Sr3AsSb (Pmmn), (100) surface, 7.1 Å film by GGA-PBEsol -> ionization potential 3.82 eV
TlNO2 (P3121) by DFT-LDA (remark: doubtful: it includes the strain energy of another functional's geometry) -> energy of formation -0.63 eV per atom [experiment: TlNO2 (cubic, Pm-3m): formation enthalpy -142 kJ/mol, or -0.368 eV/atom (298 K)]
rhombohedral K2SrSnBr6 (No. 146), substitutional Te impurity at the Br site (site 2 of 2), 16.7% Te-doped by r2SCAN meta-GGA (remark: doubtful) -> net spin moment of the cell 0.500 μB, largest spin moment on one atom 0.260 μB
hexagonal Au3Ag2In (11-20) (No. 187), 8.9-Å-thick slab by r2SCAN+SOC (remark: doubtful: it includes the strain energy of another functional's geometry) -> surface energy 0.75 J/m²